crystal	symmetry	theory	remark	mixing energy relative to Ba₂In₂O₅ and Ba₂Ga₂O₅ in the C2/m structure [meV per atom]
Ba₂InGaO₅	#8	DFT-LDA	doubtful: it includes the strain energy of another functional's geometry	15.45